Simulation summary

Compound	Space group	System	Theory	Remark	Result
alpha-TiCr2	-	copper dopant on a chromium site, 1 of 16 replaced	r2SCAN meta-GGA	-	density of states within about 0.4 eV of the Fermi level 0.762 states/eV per atom
NbRh	No. 123	-	HSE12s	-	density of states within about 0.4 eV of the Fermi level 0.699 states/eV per atom
La5InTe4	I4/m	Se substituting for Te, 1 in 16	EV93	-	density of states within about 0.4 eV of the Fermi level 0.569 states/eV per atom
Sc6IrSb2	No. 157	-	GGA-PBEsol	-	density of states within about 0.4 eV of the Fermi level 1.096 states/eV per atom
Co2PtNi	No. 123	neutral cobalt vacancy, 32-atom simulation cell	r2SCAN meta-GGA	-	density of states within about 0.4 eV of the Fermi level 0.854 states/eV per atom; spin polarisation near the Fermi level -66.48 %; net spin moment of the cell 39.01 μB; largest spin moment on one atom 2.133 μB
MgCoNi2C	No. 123	neutral magnesium-on-cobalt antisite defect, 30-atom simulation cell	HSE12s	-	density of states within about 0.4 eV of the Fermi level 0.262 states/eV per atom
L10 AuCu	No. 123	mercury dopant on a gold site, 1 of 16 replaced	r2SCAN meta-GGA	-	density of states within about 0.4 eV of the Fermi level 0.269 states/eV per atom
CaMg2Au2	I4/mmm	-	r²SCAN-L	-	density of states within about 0.4 eV of the Fermi level 0.440 states/eV per atom
Zr5AlSb3	No. 193	mercury dopant on an aluminum site, 1 of 4 replaced	HSE06 hybrid DFT	-	density of states within about 0.4 eV of the Fermi level 0.380 states/eV per atom
Hf2In4Ga	No. 127	-	GGA-PBEsol	-	density of states within about 0.4 eV of the Fermi level 0.472 states/eV per atom
Fe2PtNiN	No. 123	cobalt dopant on an iron site, 1 of 12 replaced	GGA-PBEsol	-	density of states within about 0.4 eV of the Fermi level 0.862 states/eV per atom; spin polarisation near the Fermi level -52.22 %; net spin moment of the cell 35.25 μB; largest spin moment on one atom 2.467 μB
Pt2Cu3Al4	No. 10	-	r2SCAN meta-GGA	-	density of states within about 0.4 eV of the Fermi level 0.331 states/eV per atom
Li2ScMnSe4	P2/m	neutral Se vacancy (next to 3 Li, 2 Mn and 1 Sc), 32-atom cell	TM	-	density of states within about 0.4 eV of the Fermi level 0.149 states/eV per atom; spin polarisation near the Fermi level 97.66 %; net spin moment of the cell 18 μB; largest spin moment on one atom 4.251 μB
Sc4Ir2Pt	No. 166	neutral iridium vacancy, 28-atom simulation cell	GGA-PBEsol	-	density of states within about 0.4 eV of the Fermi level 0.558 states/eV per atom
CrRh2Sn	No. 139	bismuth dopant on a tin site, 1 of 8 replaced	r2SCAN meta-GGA	-	density of states within about 0.4 eV of the Fermi level 0.506 states/eV per atom; spin polarisation near the Fermi level 0.48 %; net spin moment of the cell 0.472 μB; largest spin moment on one atom 3.314 μB
Hg4Sn2SiGeAs8	No. 38	-	r2SCAN meta-GGA	-	density of states within about 0.4 eV of the Fermi level 0.152 states/eV per atom; energy of mixing from Hg2SnSiAs4 and Hg2SnGeAs4 in the I-42m structure 1.031 meV/atom
TaMo4Se10	No. 1	antimony dopant on a molybdenum site (site 3 of 4), 1 of 8 replaced	GGA-PBEsol	-	density of states within about 0.4 eV of the Fermi level 0.290 states/eV per atom
La8Rh5Ag	No. 82	zirconium dopant on a lanthanum site (next to 1 Ag and 2 Rh), 1 of 16 replaced	r²SCAN+SOC	-	density of states within about 0.4 eV of the Fermi level 0.683 states/eV per atom
TiMnFe4	No. 216	-	r2SCAN meta-GGA	doubtful	density of states within about 0.4 eV of the Fermi level 0.676 states/eV per atom; spin polarisation near the Fermi level -6.50 %; largest spin moment on one atom 3.643 μB
monoclinic NbTe2	-	gold dopant on a niobium site (site 2 of 2), 1 of 9 replaced	r2SCAN meta-GGA	-	density of states within about 0.4 eV of the Fermi level 0.493 states/eV per atom
TaMo3S6Se2	No. 187	arsenic dopant on a sulfur site (site 3 of 3), 1 of 18 replaced	HSE06+D3(BJ)	-	density of states within about 0.4 eV of the Fermi level 0.237 states/eV per atom
ordered Ta0.375Nb0.625N	No. 156	oxygen dopant on a nitrogen site (site 6 of 8), 4.17% O substitution	GGA-PBEsol	-	density of states within about 0.4 eV of the Fermi level 0.095 states/eV per atom
La2Rh3Au	No. 166	neutral rhodium vacancy, 24-atom simulation cell	r²SCAN+SOC	-	density of states within about 0.4 eV of the Fermi level 0.627 states/eV per atom
Au3Cu5Sn8	No. 156	-	r2SCAN meta-GGA	-	density of states within about 0.4 eV of the Fermi level 0.326 states/eV per atom
TiNi2Si2	No. 139	aluminum dopant on a silicon site, 25% Al substitution	HSE12	-	density of states within about 0.4 eV of the Fermi level 0.457 states/eV per atom
Nb2WReSe8	No. 25	bismuth dopant on a rhenium site, 1 of 4 replaced	r2SCAN meta-GGA	-	density of states within about 0.4 eV of the Fermi level 0.310 states/eV per atom; spin polarisation near the Fermi level -31.20 %; largest spin moment on one atom 0.512 μB
LaNi6Si4	No. 187	neutral hydrogen in an interstitial position, 33-atom simulation cell	DFT-LDA	-	density of states within about 0.4 eV of the Fermi level 0.555 states/eV per atom
PdNi2Sn	P4/mmm	In substituting for Sn, 25% In	rVV10	-	density of states within about 0.4 eV of the Fermi level 0.930 states/eV per atom
NiSi	No. 59	magnesium dopant on a nickel site, 1 of 16 replaced	OFR2	-	density of states within about 0.4 eV of the Fermi level 0.343 states/eV per atom
CeCoSi2	No. 63	gallium dopant on a silicon site (3-fold site), 1 of 16 replaced	r2SCAN meta-GGA	doubtful: two programs disagree under PBEsol	density of states within about 0.4 eV of the Fermi level 1.223 states/eV per atom
Ti2HfCN2	P-3m1	P substituting for N (site 3 of 3), 1 in 16	HSE06 hybrid DFT	-	density of states within about 0.4 eV of the Fermi level 0.272 states/eV per atom
CaLa2Ru	C2/m	neutral H interstitial, 24-atom cell	rev-vdW-DF2	-	density of states within about 0.4 eV of the Fermi level 0.789 states/eV per atom